| Formula | Method | Remark | Result |
|---|---|---|---|
| CHNH2 adsorbed on Al/Co-terminated CoAl(110) | rev-vdW-DF2 | some starts fell apart, so it may be short-lived | shortest interfacial C–Co bond, adsorbate C to surface Co 1.90 Å; shortest interfacial C–Al bond, adsorbate C to surface Al 2.23 Å; shortest interfacial N–Co bond, adsorbate N to surface Co 2.00 Å; C–H bond distance in the adsorbate 1.12 Å; C–N bond distance in the adsorbate 1.44 Å; longest N-H bond length in the adsorbate 1.03 Å |
| CH3NHCHCH2/Co(0001) | rev-vdW-DF2 | - | shortest interfacial C–Co bond, adsorbate C to surface Co 1.99 Å; shortest interfacial N–Co bond, adsorbate N to surface Co 2.08 Å; C–H bond distance in the adsorbate 1.14 Å; C–C bond distance in the adsorbate 1.45 Å; longest C-N bond length in the adsorbate 1.48 Å |
| Co/Si-terminated CoSi(100) with adsorbed CH3CH(CH3)NCCHNC(CH3)CH3 | rev-vdW-DF2 | - | shortest interfacial C–Co bond, adsorbate C to surface Co 1.97 Å; shortest interfacial N–Si bond, adsorbate N to surface Si 1.84 Å; shortest interfacial N–Co bond, adsorbate N to surface Co 2.02 Å; longest carbon-carbon bond length in the adsorbate 1.53 Å; longest C-N bond length in the adsorbate 1.49 Å |
| Co/Si-terminated CoSi2(110) with adsorbed CH3CHCHC(CH3)O | rev-vdW-DF2 | - | shortest interfacial C–Co bond, adsorbate C to surface Co 2.15 Å; shortest interfacial C–Si bond, adsorbate C to surface Si 1.94 Å; shortest interfacial O–Si bond, adsorbate O to surface Si 1.69 Å; longest carbon-carbon bond length in the adsorbate 1.52 Å; C–O bond distance in the adsorbate 1.44 Å |